gas-phase dissociation AlH2(NEtMe2) → AlH2 + NEtMe2 | r2SCAN-D4//ωB97X-D3(BJ) (remark: not checked against measurements) | bond dissociation energy at 0 K 1.22 eV
reaction WCl2Br(g) → WCl2(g) + Br(g) | CCSD(T)//ωB97X-D3(BJ) (remark: not checked against measurements; a ground state's spin is unsure) | bond dissociation energy at 0 K 3.75 eV
gas-phase dissociation HfCl3(NHtBu) → HfCl2(NHtBu) + Cl | r2SCAN-D4//ωB97X-D3(BJ) (remark: not checked against measurements) | bond dissociation energy at 0 K 5.30 eV
gas-phase dissociation AlMe(tBu) → AlMe + tBu | ωB97M-V//ωB97X-D3(BJ) (remark: not checked against measurements) | bond dissociation energy at 0 K 1.20 eV
the gas-phase dissociation Zr(NH2)(NMe2) → Zr(NH2) + NMe2 | B2GP-PLYP-D3(BJ)//ωB97X-D3(BJ) (remark: not checked against measurements; a ground state's spin is unsure; spin-contaminated) | bond dissociation energy at 0 K 3.86 eV
the gas-phase dissociation BF3(NCMe) → BF3 + MeCN, NCMe: acetonitrile | PBE0-D3(BJ)//ωB97X-D3(BJ) (remark: not checked against measurements) | bond dissociation energy at 0 K 0.34 eV
reaction WF3Cl3(g) → WF2Cl3(g) + F(g) | CCSD(T)//ωB97X-D3(BJ) (remark: not checked against measurements; some of this molecule's thresholds have a large triples correction) | bond dissociation energy at 0 K 4.06 eV
unimolecular gas-phase decomposition of NbF5(OH2) to NbF5 + H2O | PBE0-D3(BJ)//ωB97X-D3(BJ) (remark: not checked against measurements) | bond dissociation energy at 0 K 0.73 eV